Formula  Space group  Case  Method  Result  observed
TaS2  R-3m  -  optPBE-vdW  softest optical mode frequency at q = 0 (negative if unstable) 208.3 cm⁻¹  -
orthorhombic ordered Si0.5Ge0.5  Fmmm  at a pressure of 1 GPa  r2SCAN  theoretical bandgap energy 0.20 eV  Si0.5Ge0.5 (alloy, amorphous): optical gap 1.43 eV (film, hydrogenated a-Si,Ge:H, about 50 at.% Ge, magnetron sputtered, Tauc plot)
tetragonal TaPt2Ni  I-4m2  -  EAM (force field)  C44 94.66 GPa; Poisson's ratio (Hill) 0.408; vL (polycrystal) 3.980 km s⁻¹; vt (polycrystal) 1.569 km s⁻¹; θD from elastic constants 217.2 K  -
trigonal Cd2Mg2SSe3  P3m1  -  PBEsol  electron effective mass m* 0.14 mₑ  -